4H-SiC, vanadium atom occupying a silicon lattice site neighboring a sulfur atom occupying a carbon lattice site, 4H polytype, charge +1, spin 1, on the quasi-cubic site of C and the quasi-cubic site of Si, about C3v symmetry, nucleus: V with 4 C at 1.98 to 2.48 Å and 1 S at 2.31 Å, part of the defect and with the most spin by PBEsol on HSE06 geometries (remark: not checked against measurements) => ⁵¹V quadrupolar coupling constant -3.42 MHz